First-principles data

| Formula | Symmetry | Functional | Result |
|---|---|---|---|
| antiperovskite Mn₃NZn | - | r2SCAN meta-GGA | mass per unit volume 6.57 g/cm^3; signed distance to the hull of all other phases (positive above) -17 meV per atom; N(E_F) 0.34 per eV per atom |
| rhombohedral HfN₂Ti(101̄4) slab | No. 166 | the study of adsorption in HSE06+D4 (starting from r²SCAN's structures) | HSE06-D4 E_ad of H -0.42 eV; HSE06-D4 E_ad of S -1.81 eV; HSE06-D4 adsorption energy of H relative to that of S 1.39 eV |
| rhombohedral C₂TaTi(101̄4) slab | No. 166 | RPA, on RPBE's structures | RPA adsorption energy of CO -0.54 eV |
| Sr15CuGe16O48 | I4mm | r2SCAN meta-GGA | atomic volume 11.0 Å^3/atom |
| tetragonal AlMnNi₆ | No. 123 | r2SCAN meta-GGA | atomic volume 11.1 Å^3/atom |
| hexagonal NiTe₂Zr₆ | No. 189 | r2SCAN meta-GGA | atomic volume 21.3 Å^3/atom |
| tetragonal GaPdZr₄ | No. 124 | r2SCAN meta-GGA | mass per unit volume 7.37 g/cm^3; signed distance to the hull of all other phases (positive above) 17 meV per atom; cohesive energy 5.44 eV atom⁻¹; N(E_F) 0.73 per eV per atom |
| tetragonal CuSb₄Sc₂(112) slab | No. 115 | r2SCAN meta-GGA | surface energy γ 0.68 J m-2 |